[DFT-HSE06] PtBi2O2Br4 (Pnnm, orthorhombic): theoretical least direct gap = 2.29 eV
[DFT-HSE06] Mg2Ca3Li6O8 (R-3m, rhombohedral): theoretical least direct gap = 6.21 eV